- cubic Li₂LuYFe₂H₁₂ [F-43m]: DFT-r2SCAN formation energy -0.5 eV/atom